hybrid DFT (HSE06) run on C22H18O6 in C2 finished: calculated smallest direct gap = 3.21 eV, calculated Eg (with SOC) = 3.21 eV
r2SCAN+rVV10 run on monoclinic TlHgO in C2/m finished: atomic volume = 23.0 Å^3/atom
DFT (r2SCAN) run on MgHfCo2 in P4/mmm finished: Hf 5d partial density of states at the Fermi level per eV per Hf atom = 0.23, Co 3d partial density of states at the Fermi level per eV per Co atom = 0.21
r2SCAN+rVV10 run on monoclinic K2TiOSe2 in C2/m finished: O quadrupolar coupling magnitude = 0.555 MHz, highest-frequency O NQR line = 0.152 MHz